compound & system & functional & remark & total spin moment ms of the cell [μB] & highest spin magnetic moment among all atomic sites [μB] \\
\hline
c-silicon & neutral Si vacancy, 32-atom cell & vdW-DF-C09 & doubtful: the moment doesn't fit the electron count, so bands are partly filled on this k-mesh & 0.659 & 0.093 \\